Simulation summary

crystal & symmetry & system & method & remark & result \\
\hline
4H-SiC & - & F$_{C}$ defect, C site with quasi-cubic stacking, spin magnetic moments of 0 μB in the +3 charge state and 1 μB in the +2 charge state, with the +3 state in a metastable atomic configuration & HISS & one charge is never the lowest (negative U); such barriers missed their lab check, and real ones can be far lower & classical capture barrier from the configuration-coordinate curves (hole capture at charge +2) 0.28 eV \\
monoclinic HfO2 & P21/c & Au on Hf's site, net spin 0 μB at charge -1 and 1 μB at charge -2 & DFT (r2SCAN) & the host also self-traps holes; such barriers missed their lab check, and real ones can be far lower & classical capture barrier from the configuration-coordinate curves (hole capture at charge -2) 0.64 eV; Marcus capture barrier (hole capture at charge -2) 0.46 eV \\
InGaZnO4 & P2/m & Zn on Ga's site, with its cations ordered, net spin 1 μB at charge 0 and 0 μB at charge -1 & DD-r2SCAN & the carrier changes its orbital on the way; such barriers missed their lab check, and real ones can be far lower & classical capture barrier from the configuration-coordinate curves (electron capture at charge 0) 0.48 eV; Marcus capture barrier (electron capture at charge 0) 0.72 eV; Marcus capture barrier (hole capture at charge -1) 0.01 eV \\
β-Si3N4 & P63/m & Ge on N's site, on the N site with 3 Si neighbours at a mean 1.74 Å, net spin 1 μB at charge -2 and 0 μB at charge -3 & HISS & it has rearranged away from the named sites; one charge is never the lowest (negative U); such barriers missed their lab check, and real ones can be far lower & classical capture barrier from the configuration-coordinate curves (electron capture at charge -2) 0.12 eV; Marcus capture barrier (electron capture at charge -2) 0.12 eV; Marcus capture barrier (hole capture at charge -3) 2.41 eV \\